One impact of a neutral 14.3 eV Xe atom on bare Pt(111) (incident at 45° from the normal, on a line that passes 1.63 Å from Pt at the top and 1.95 Å from Pt at the top, slab at 0 K, depths below the host's highest atom, negative above it) was studied in r2SCAN molecular dynamics (remark: one trajectory, not a mean), where its kinetic energy of the projectile (at 89.2 fs) equals 9.54 eV, its kinetic energy of the projectile (at 96.3 fs) equals 8.12 eV, its kinetic energy of the projectile (at 128.4 fs) equals 5.69 eV, its kinetic energy of the projectile (at 171.5 fs) equals 6.59 eV, its kinetic energy of the projectile (at 213.3 fs) equals 6.57 eV and its kinetic energy of the projectile (at 255.2 fs) equals 6.50 eV.

One impact of a neutral 50 eV Ar atom on bare monoclinic HfO2(-111) (incident along the normal, aimed at a point 0.1 Å from the middle of the widest gap between the top atoms, on a line that passes 0.30 Å from O 2.0 Å below the top and 1.78 Å from Hf 1.5 Å below the top, slab at 0 K, depths below the host's highest atom, negative above it) was studied in r2SCAN molecular dynamics (remark: one trajectory, not a mean), where its kinetic energy of the projectile (at 0.8 fs) equals 50.03 eV, its kinetic energy of the projectile (at 5 fs) equals 49.99 eV, its kinetic energy of the projectile (at 9.2 fs) equals 49.61 eV, its kinetic energy of the projectile (at 13.4 fs) equals 48.20 eV, its kinetic energy of the projectile (at 17.7 fs) equals 43.64 eV and its kinetic energy of the projectile (at 22.5 fs) equals 29.26 eV.

One impact of a neutral 42 eV Ar atom on graphite(0001) (incident along the normal, aimed at a point 0.1 Å from the highest C atom, on a line that passes 0.10 Å from C at the top and 1.36 Å from C at the top, slab at 0 K, depths below the host's highest atom, negative above it) was studied in r2SCAN molecular dynamics (remark: one trajectory, not a mean), where its kinetic energy of the projectile (at 0.9 fs) equals 42.03 eV, its kinetic energy of the projectile (at 5.5 fs) equals 41.79 eV, its kinetic energy of the projectile (at 10.1 fs) equals 39.65 eV, its kinetic energy of the projectile (at 15 fs) equals 30.16 eV, its kinetic energy of the projectile (at 19.8 fs) equals 14.13 eV and its kinetic energy of the projectile (at 22.3 fs) equals 7.32 eV.

One impact of a neutral 15 eV He atom on bare (100) face of W (incident along the normal, on a line that passes 0.93 Å from W at the top and 1.44 Å from W 1.5 Å below the top, slab at 0 K, depths below the host's highest atom, negative above it) was studied in r2SCAN molecular dynamics (remark: one trajectory, not a mean), where its kinetic energy of the projectile (at 0.5 fs) equals 14.97 eV, its kinetic energy of the projectile (at 2.9 fs) equals 14.90 eV, its kinetic energy of the projectile (at 5.3 fs) equals 14.72 eV, its kinetic energy of the projectile (at 7.8 fs) equals 13.91 eV, its kinetic energy of the projectile (at 10.5 fs) equals 8.22 eV and its kinetic energy of the projectile (at 13.6 fs) equals 11.04 eV.

One impact of a neutral 15 eV Ar atom on bare (111) face of Cu (incident along the normal, aimed at a point 0.1 Å from the middle of the widest gap between the top atoms, on a line that passes 1.36 Å from Cu at the top and 1.47 Å from Cu at the top, slab at 0 K, depths below the host's highest atom, negative above it) was studied in r2SCAN molecular dynamics (remark: one trajectory, not a mean), where its kinetic energy of the projectile (at 1.3 fs) equals 15.03 eV, its kinetic energy of the projectile (at 8.9 fs) equals 14.94 eV, its kinetic energy of the projectile (at 16.6 fs) equals 14.57 eV, its kinetic energy of the projectile (at 24.5 fs) equals 13.06 eV, its kinetic energy of the projectile (at 33.3 fs) equals 7.88 eV and its kinetic energy of the projectile (at 37.8 fs) equals 4.07 eV.